Simulation summary

Crystal & System & Method & Calculated band gap [eV] \\
\hline
Hf2Ni2Ga & (101) film, about 12 Å thick (on the ordered crystal's own axes), with Co for the outermost Ni & HSE06 & 0.00 \\